DFT-LDA run on ordered AlP₀.₇₅As₀.₂₅ (R3m), (112̄0) face, 5.9 Å film finished: electron affinity = 5.32 eV